First-principles data

* third transition state in the aqueous cleavage of the Si-Si bond of SiH2(OH)-SiH2SiH3 (a cluster model of silicon) by HF2⁻, 3 further explicit waters, etchant at 1 mol/L, associative path; at this point: 2 H transfers: ωB97M-V/SMD//B3LYP-D4 intrinsic atomic orbital partial charge on the central silicon atom 1.45 e, leaving-silicon IAO charge -0.19 e
* second intermediate in the aqueous cleavage of the Si-Si bond of Si(SiH3)(CH3)(OH)-SiH3 (a cluster model of silicon with carbon) by F⁻, 3 further explicit waters, etchant at 1 mol/L, associative path; at this point: with the bond broken and a new group on the center: ωB97M-V/SMD//B3LYP-D4 intrinsic atomic orbital partial charge on the central silicon atom 1.44 e, leaving-silicon IAO charge -0.23 e, bond order (Wiberg) of the new Si–F linkage 0.58
* the third transition state in the aqueous cleavage of the Si-C bond of SiF3-CH(SiH3)2 (a cluster model of SiC or SiCO) by OH⁻, 3 further explicit waters, etchant at 1 mol/L, associative path; at this point: 4 H transfers: ωB97M-V/SMD//B3LYP-D4 intrinsic atomic orbital partial charge on the central silicon atom 2.11 e, leaving-carbon IAO charge -1.31 e
* the second intermediate in the aqueous cleavage of the Si-Si bond of Si(OH)2-Si on an edge of a ten-atom cage cut from silicon and capped with H, as on a (100) face (a cluster model of silicon) by OH⁻, 3 further explicit waters, etchant at 1 mol/L, associative path; at this point: with the bond broken and a new group on the center: ωB97M-V/SMD//B3LYP-D4 intrinsic atomic orbital partial charge on the central silicon atom 1.58 e, leaving-silicon IAO charge -0.43 e